Computed values

[r2SCAN+rVV10] hydroxylated m-ZrO₂(1̄11) (4.5 bridging OH nm⁻²), reaction O-Zr(NMe2)3* → O-ZrH(NMe2)2* + MeN=CH2 (β-hydride elimination; following O-H* + Zr(NMe2)4 → O-Zr(NMe2)3* + HNMe2; the grafted Zr is bonded to two O of the surface), in-plane supercell area of 1.33 nm²: Zr-H distance at the transition state (a bond that the reaction forms) = 1.95 Å, C-H distance at the transition state (a bond that the reaction breaks) = 2.36 Å, Zr-N distance at the transition state (a bond that the reaction breaks) = 2.46 Å